Calculated properties

| Crystal | Symmetry | Method | Remark | Alloy formation enthalpy from the Cmcm parent compounds Li$_4$GeO$_4$ and Li$_4$SnO$_4$ [meV/atom] |
|---|---|---|---|---|
| Li$_8$SnGeO$_8$ | Amm2 | HSE06 hybrid DFT | doubtful: it includes the strain energy of another functional's geometry | 4.566 |